Ga2S2Te (space group I41md), +1% uniaxial strain parallel to [100]
functional: r2SCAN
volume per atom: 26.1 Å³ per atom